DFT results

monoclinic ZrO2 [P21/c], F on O's site next to interstitial F, charge 0, on the O site with 3 Zr at 2.05 to 2.16 Å | r²SCAN (remark: such values missed their lab check, which had only other elements) | initial-state Zr 3d binding-energy shift from the perfect crystal (one atom 1.9 Å from the defect's centre) 0.40 eV | initial-state Zr 3d binding-energy shift from the perfect crystal (one atom 2.1 Å from the defect's centre) 0.55 eV | initial-state Zr 3d binding-energy shift from the perfect crystal (one atom 2.6 Å from the defect's centre) 0.18 eV | initial-state Zr 3d binding-energy shift from the perfect crystal (one atom 3.3 Å from the defect's centre) 0.10 eV | initial-state Zr 3d binding-energy shift from the perfect crystal (one atom 4.8 Å from the defect's centre) 0.17 eV
ordered Hf0.5Zr0.5O2 [Pc], vacancy–gallium complex (V_O–Ga_Hf), polar orthorhombic phase, Hf and Zr in alternate (001) planes, charge +1, on the O site with 2 Hf at 2.04 to 2.14 Å and 1 Zr at 2.17 Å | r²SCAN (remark: such values missed their lab check, which had only other elements) | initial-state Zr 3d binding-energy shift from the perfect crystal (one atom 2.9 Å from the defect's centre) 0.21 eV | initial-state Zr 3d binding-energy shift from the perfect crystal (one atom 3.7 Å from the defect's centre, the lower in value of 2 sorts there) 0.31 eV | initial-state Zr 3d binding-energy shift from the perfect crystal (one atom 3.7 Å from the defect's centre, the higher in value of 2 sorts there) 0.37 eV